DFT results

At the PET-OMat-S (machine-learned potential) level, Ba3SrZn2P2Sb2 [Pm] shows a Voigt–Reuss–Hill shear modulus of 14.38 GPa, an isotropic Young's modulus in the Voigt–Reuss–Hill (VRH) scheme of 36.82 GPa, a Voigt-Reuss-Hill Poisson ratio ν_VRH of 0.281, a speed of sound (longitudinal, polycrystalline) of 3.200 km s⁻¹, a polycrystalline shear wave velocity of 1.767 km s⁻¹ and an elastic-constant Debye temperature T_D of 181.4 K.
At the PBEsol level, Au₅YBa₂S₆ [C2/m] (using the Ba₂YAg₅S₆ cell parameters) shows a mean NN distance of 2.559 angstrom and a d_avg (Au site to first-shell neighbours) of 2.646 angstrom.
At the HISS level, ZrSnO4 [Cmmm] (at 2 GPa) shows an average volume per atom of 12.1 Å3/atom.
According to PBEsol, InScO [R3̄m] has a ΔH_f of -2.10 eV per atom.
At the SCAN+rVV10 level, AlRhPdZn [F-43m] shows a DOS near E_F (about ±0.2 eV) of 0.394 states/eV per atom and an average electron speed at the Fermi level of 5.632 10⁵ m/s.
According to HSE06, γ-copper(I) bromide [F4̄3m] (pressure: 1.5 GPa) has a calculated smallest valence-to-conduction band gap at the same k-point of 2.163 eV. In the lab, CuBr (F-43m) at ambient pressure shows a band gap of 3.08 eV (direct).
According to r2SCAN, full-Heusler AlFe₂Ta [Fm3̄m] (+2.4% biaxial strain parallel to (110), zero out-of-plane strain) has a mean NN distance of 2.560 angstrom, a minimum first-shell distance around Ta of 2.562 angstrom and a longest Ta–neighbour distance in the first coordination sphere of 2.600 angstrom.
According to r²SCAN+SOC, In₂Ru₃Ta [P4/mmm] has a DOS near E_F (about ±0.2 eV) of 0.404 states/eV per atom.
At the PET-OMat-S (machine-learned potential) level, CuRh3 [P4/mmm] shows a lowest zone-centre optic mode frequency (negative when imaginary) of 125.6 1/cm.
At the PET-OMat-S+D3(BJ) (machine-learned potential) level, alpha-Bi2SeO5 [Aem2] (+1.6% biaxial strain in the (100) plane, other dimensions held) (remark: without LO-TO splitting) shows a highest Γ-point phonon frequency of 771 1/cm.
At the r²SCAN+D3(BJ) level, Ga₃AsSe₃Te₃ [R3m] shows a ρ of 6.134 g/cc, a mean NN distance of 2.672 angstrom, a unit-cell parameter a of 3.836 angstrom, a cell parameter along the c axis of 57.59 angstrom and an average distance from the Ga site to its 6 nearest neighbors of 2.711 angstrom.
According to r2SCAN, AlRhCo₂ [P4/mmm] has a ρ of 8.241 g/cc, a mean NN distance of 2.537 angstrom, a unit-cell parameter a of 3.588 angstrom, a cell parameter along the c axis of 3.877 angstrom and an average distance from the Co site to its 12 nearest neighbors of 2.607 angstrom.
At the LDA level, CuNi₃ [R3̄m] shows a DOS near E_F (about ±0.4 eV) of 1.391 states/eV per atom, a spin polarization near the Fermi level of -46.79 % and a maximum local spin moment of 0.605 Bohr magnetons.
At the PET-MAD-S 1.6 (machine-learned potential) level, Fr2KYCl6 [Fm-3m] shows a speed of sound (longitudinal, polycrystalline) of 2.619 km s⁻¹, a polycrystalline shear wave velocity of 1.308 km s⁻¹ and an elastic-constant Debye temperature T_D of 132.9 K.
At the LDA level, AlB₂N₃ [Imm2] shows a calculated electronic band gap of 2.99 eV.
At the PET-OMat-S (machine-learned potential) level, Ga₂CoNb [P4/mmm] shows an average volume per atom of 14.3 Å3/atom.